First-principles data

mixed H/Br-terminated Ge(110), made from the one-H-per-top-Ge-atom surface by replacing 8.8 H per nm² with Br, 1.36 nm² surface cell; r2SCAN+rVV10 (remark: a rebuilt layer, which a real surface needn't reach); mean net atomic charge (Bader) of added Br with 1 Ge neighbors: -0.42 e; d(Br-Ge), mean for added Br bonded to 1 Ge: 2.313 Å
wurtzite GaN (P63mc), Mg on Ga's site next to Zn on Ga's site, net spin 2 μB at charge 0 and 1 μB at charge -1; HISS (remark: such values missed their lab check); vertical emission energy for radiative capture of an electron by the defect in charge state 0: 2.82 eV; vertical optical transition energy for hole ionization at q = 0: 1.23 eV